{"compound": "free-standing wurtzite (P6_3mc) ZnO(0001) slab with 6 cation layers", "system": "without adsorbed species", "method": "r2SCAN+rVV10", "remark": "not checked against measurements; unsure, as the film's gap is nearly or fully closed in r2SCAN+rVV10; only metastable; rough", "energy of a triplet state above the singlet [eV]": 3.2}